Simulation summary

Calculations on the gas-phase reaction RhHBr2 → RhBr + HBr with CCSD(T)//PBE0-D3(BJ) (remark: not checked against measurements; a ground state's spin is unsure; spin-orbit coupling is treated only roughly) yield a 298 K reaction enthalpy of 137.7 kJ mol⁻¹.
Calculations on the gas-phase reaction SiCl3(NMe2) → SiHCl3 + MeN=CH2 with ωB97M(2)//PBE0-D3(BJ) (remark: not checked against measurements) yield a 298 K reaction enthalpy of 169.1 kJ mol⁻¹.
With r2SCAN+rVV10//PBE0-D3(BJ), we obtain for the gas-phase reaction CF3CHO → CF3CO + H (remark: not checked against measurements) a ΔHr(T = 298 K) of 368.8 kJ mol⁻¹.
Calculations on the gas-phase reaction RuF6 + SiH4 → RuHF5 + SiH3F with ωB97M-V//PBE0-D3(BJ) (remark: not checked against measurements; a species has a lower, rearranged form) yield a 298 K reaction enthalpy of -166.8 kJ mol⁻¹, a ΔG_rxn at 298 K and 1 bar of -179 kJ mol⁻¹, a ΔG_rxn at 500 K and 1 bar of -187 kJ mol⁻¹ and a ΔG_rxn at 700 K and 1 bar of -193 kJ mol⁻¹.
Calculations on the gas-phase reaction BH2(OtBu) → BH2(OH) + Me2C=CH2 with r2SCAN-D4//PBE0-D3(BJ) (remark: not checked against measurements) yield a 298 K reaction enthalpy of 66.6 kJ mol⁻¹.
With ωB97M-V//PBE0-D3(BJ), we obtain for the gas-phase reaction AlH2(NCO) → AlH + HNCO (remark: not checked against measurements) a 298 K reaction enthalpy of 255.0 kJ mol⁻¹, a ΔG_rxn at 298 K and 1 bar of 215 kJ mol⁻¹, a ΔG_rxn at 500 K and 1 bar of 187 kJ mol⁻¹ and a ΔG_rxn at 700 K and 1 bar of 159 kJ mol⁻¹.
Calculations on the gas-phase reaction Al(C2H5)2Cp → Al(C2H5)(CH2)Cp + CH3 with r2SCAN-D4//PBE0-D3(BJ) (remark: not checked against measurements) yield a ΔHr(T = 298 K) of 312.0 kJ mol⁻¹.
Calculations on the homogeneous gas reaction in which GeCl4 and AlH(CH3)2 swap ligands to yield GeHCl3 and Al(CH3)2Cl with r2SCAN-D4//ωB97X-D3(BJ) (remark: not checked against measurements) yield a ΔHr(T = 298 K) of -115.6 kJ mol⁻¹.
Calculations on the gas-phase reaction AsH2(OiPr) → AsH + iPrOH with r2SCAN-D4//PBE0-D3(BJ) (remark: not checked against measurements) yield a 298 K reaction enthalpy of 132.6 kJ mol⁻¹.
With r2SCAN+rVV10//PBE0-D3(BJ), we obtain for the gas-phase reaction BCl3 → BCl2 + Cl (remark: not checked against measurements) a ΔHr(T = 298 K) of 482.1 kJ mol⁻¹.
With PBE0-D3(BJ), we obtain for the gas-phase reaction Pt(CH3)2(cod) → Pt(cyclo[CH2CH2CHCHCH2CHCHCH])(CH3) + CH4 (cod: 1,5-cyclooctadiene) (remark: not checked against measurements) a ΔHr(T = 298 K) of 105.7 kJ mol⁻¹ and an entropy change of the reaction at 298 K and 1 bar of 160 J/(mol K).
With r2SCAN-D4//ωB97X-D3(BJ), we obtain for the homogeneous gas reaction in which InF3 and Zn(C2H5)2 swap ligands to yield In(C2H5)F2 and Zn(C2H5)F (remark: not checked against measurements) a ΔHr(T = 298 K) of -85.7 kJ mol⁻¹.
Calculations on the gas-phase reaction Al(CH3CH(CH2)CH3)2(EtCp) → Al(cyclo[C(CH2)CHCHCHCH])(CH3CH(CH2)CH3)2 + CH3 with rev-vdW-DF2//PBE0-D3(BJ) (remark: not checked against measurements) yield a ΔHr(T = 298 K) of 294.3 kJ mol⁻¹.
Calculations on the gas-phase reaction Al(CH2CHCH2)(CH3)2 → Al(CH2CHCH2)(CH3) + CH3 with RPBE//PBE0-D3(BJ) (remark: not checked against measurements) yield a ΔHr(T = 298 K) of 285.8 kJ mol⁻¹.
With r2SCAN-D4//PBE0-D3(BJ), we obtain for the gas-phase reaction MoOBr3 + H2 → Mo(O)HBr2 + HBr (remark: not checked against measurements) a 298 K reaction enthalpy of 103.2 kJ mol⁻¹.
Calculations on the gas-phase reaction NH3 → NH2 + H with ωB97M-V//PBE0-D3(BJ) (remark: not checked against measurements) yield a ΔHr(T = 298 K) of 448.1 kJ mol⁻¹.